ωB97X-V predicts that the gas-phase ReCl5 + Si2H6 silylation product complex before separation into Re(SiH3)Cl4 and SiH3Cl (triplet state) has a Re-Cl distance (bond that the reaction breaks) of 3.95 Å, a Re-Cl Mayer bond order (bond that the reaction breaks) of 0.00, a Si-Si distance (bond that the reaction breaks) of 3.68 Å, a Si-Si Mayer bond order (bond that the reaction breaks) of 0.00, a Re-Si distance (bond that the reaction forms) of 2.35 Å and a Re-Si Mayer bond order (bond that the reaction forms) of 1.11.